DFT (r2SCAN) run on ZrTa₂C (zirconium tantalum carbide) [Cmmm], silicon interstitial (Siᵢ) finished: total magnetic moment of the cell with one extra Si atom relative to the pristine cell = 0.00 μB
DFT (r2SCAN) run on WCo7 [P-6m2], interstitial Si finished: total magnetic moment of the cell with one extra Si atom relative to the pristine cell = 9.44 μB
DFT (r2SCAN) run on Fe2P-type Pd₂Ge, silicon interstitial (Siᵢ) finished: total magnetic moment of the cell with one extra Si atom relative to the pristine cell = 0.00 μB